Calculated properties

crystal & symmetry & system & method & remark & result \\
\hline
L12 Pd$_3$Ti & No. 221 & vanadium-on-titanium substitution, substitution level 1/8 & rev-vdW-DF2 & doubtful & DOS within ~0.4 eV of E$_F$ 0.579 states/eV per atom; total magnetic moment per cell 1.904 Bohr magnetons \\
CoFeSb$_4$ & No. 10 & - & LDA & - & calculated electronic band gap 0.00 eV \\
Ti2Mo2Ru & I4/mmm & (110) surface, 6.5 Å film & rMS-RPBEl & - & DOS within ~0.2 eV of E$_F$ 0.852 states/eV per atom \\
P$_2$ScZr & No. 166 & (11$\bar{2}$0) face, 3.7 Å slab & r2SCAN+SOC & - & work function φ 3.66 eV \\
Cu$_2$PuSi$_2$ & No. 139 & (100) face, 5.9 Å slab & GGA-PBEsol & not the ground state & avg. NN distance r$_{NN}$ 2.462 angstrom; slab thickness d between the centres of the outermost atoms 4.089 angstrom; closest atom–atom distance 2.314 angstrom \\
orthorhombic BeN$_2$Si & - & indium-on-silicon substitution, substitution level 1/8 & GGA-PBEsol & doubtful: the cell isn't fully relaxed & total magnetic moment per cell 0.879 Bohr magnetons; highest spin magnetic moment among all atomic sites 0.139 Bohr magnetons \\
AsFe$_2$Ni & No. 82 & (100) face, 9.1 Å slab & HSE & - & DOS within ~0.2 eV of E$_F$ 0.211 states/eV per atom; DOS spin polarization near E$_F$ 26.46 %; highest spin magnetic moment among all atomic sites 3.243 Bohr magnetons \\
TlIn5S6 & P21/m & Zn substituting for In (site 4 of 5), 1 in 20 & HSE & - & calculated largest eigenvalue gap in the neighborhood of the Fermi level 1.497 eV; calculated electronic gap between occupied and empty levels 0.000 eV \\